DFT results

O interstitial near the interfaces of Hf0.5Zr0.5O2 on SiO2 on Si(001) (0.9 Å into the amorphous SiO2 from interface 1, the upper (001) face of Si against SiO2, bonded to 2 Si at charge +1, bonded to 2 Si at charge -2) was studied in TASK (remark: one site in one model; one charge is only metastable; its rebonding leaves an atom further out short of a bond; the defect moves or rebonds away from this site; not converged with the cell's size; its depth differs with its charge; the same calculation in HSE06 missed its lab check), where its (+1/-2) charge transition level above the Si VBM equals -0.37 eV and its (-1/-2) charge transition level above the Si VBM equals -1.60 eV.
a Si dangling bond (backed by two O and one Si) with B in place of the Si near the interface of SiO2 on Si(111) (1.4 Å into the amorphous SiO2 from interface 1) was studied in r²SCAN (remark: one site in one model; one charge is only metastable; includes a wider rearrangement of the stack; its depth differs with its charge; the same calculation in HSE06 missed its lab check), where its (+2/0) charge transition level above the Si VBM equals -1.04 eV.